First-principles data

formula, symmetry, system, functional, remark, enthalpy of formation [eV atom⁻¹]
PbHf3O7, P21/m, -, SevenNet-l3i5+D3(BJ) (machine-learned potential), -, -3.13
ZrTeS₄, #10, "free-standing 2D crystal, 1-layer-thick film", rVV10, -, -0.77
HfZr₃Se₁₂, #8, -, rVV10, -, -1.01
Zr2WCr3, R-3m, -, LDA, doubtful: it includes the strain energy of another functional's geometry, -0.02
Ca₂MnV₂O₈, #12, -, HSE06, -, -2.66
Sc₄Pt₂CuZn, #166, -, r2SCAN+SOC, doubtful: it includes the strain energy of another functional's geometry, -0.88
LaSbO₄, #15, -, HSE06, -, -2.38
BaAu₃Si, #129, -, PET-MAD-S 1.6 (machine-learned potential), -, -0.61
KAg₃Cl₆, #65, -, PET-MAD-S 1.6 (machine-learned potential), -, -0.92
InPd₄Sb₃, #44, -, LDA, doubtful: it includes the strain energy of another functional's geometry, -0.47
Pd₂Ge, #139, -, LDA, doubtful: it includes the strain energy of another functional's geometry, -0.45
TiRu₄Ge₃, #47, -, MACE-MPA-0 (machine-learned potential), -, -0.43
BaPd₂Ga, #59, -, optPBE-vdW, doubtful: it includes the strain energy of another functional's geometry, -0.71
Ba5Bi2O2, C2/m, -, MACE-MPA-0+D3(BJ) (machine-learned potential), -, -1.68
LaCoBN, #129, -, PBEsol, -, -1.01
C14 HfFe₂, #194, -, PBEsol, -, -0.36
V4CuNi3, Fmm2, -, PBEsol, -, -0.10
YInO₃, #185, -, PBEsol, -, -2.65
LaAuO, #129, -, HSE06, -, -2.27
NbPdSi, #189, -, HSE06, doubtful: it includes the strain energy of another functional's geometry, -0.74
Sr2PdIn2Sn4, I4/mmm, -, vdW-DF-C09, doubtful: it includes the strain energy of another functional's geometry, -0.51
CaNiPN, P4/nmm, -, PET-OMat-S (machine-learned potential), -, -1.01
CeY₂Cd₉, #71, -, PET-OMat-S (machine-learned potential), -, -0.26
Ba₂SnPbRh₂Ge₄, #38, -, r²SCAN, -, -0.55